Computed values

Within r2SCAN+U, CoZnMg6O8 in P4/mmm is found to have a formation enthalpy of -2.64 eV/atom.